DFT results

| Formula | Symmetry | Case | Theory | Remark | Hole mass (harmonic mean over directions) [m_e] |
|---|---|---|---|---|---|
| BaSrHfZrO6 | P4/nmm | +4.5% shear strain between [001] and [110] | PBEsol | doubtful | 1.229 |
| SnAl2MgO6 | R32 | - | SCAN | - | 0.742 |
| AlBN2 | R3m | ε_biax = +1% in the (0001) plane | r2SCAN | doubtful | 0.655 |
| monoclinic GaAlO3 | C2/m | -2% biaxial strain in the (001) plane | vdW-DF2 | - | 2.829 |
| willemite-II Si3N4 | I-43d | +1.5% uniaxial strain along [111], other dimensions held | GFN1-xTB (tight binding) | doubtful | 2.412 |
| BiAgO2 | C2/c | - | r2SCAN | - | 0.439 |
| Cd3BeS2Se2 | Cmm2 | - | PBEsol+SOC | doubtful | 0.377 |
| GaAl5P2Sb4 | Cm | +4.5% uniaxial strain along [010] | PBEsol | doubtful: the gap is so narrow that the bands may be inverted | 0.208 |